Crystal  Symmetry  Case  Functional  Result
Al3CuNiPdZr3  P-6, #174  under biaxial strain of +1.5% in the (11-20) plane  EAM (force field)  elastic strain energy 1.800 meV/atom; ⟨σ∥⟩ (tension positive) 1.107 GPa
YP5  P21/m  +2% uniaxial strain along [100]  r²SCAN  elastic strain energy 2.350 meV/atom; uniaxial stress σ (positive in tension) 1.913 GPa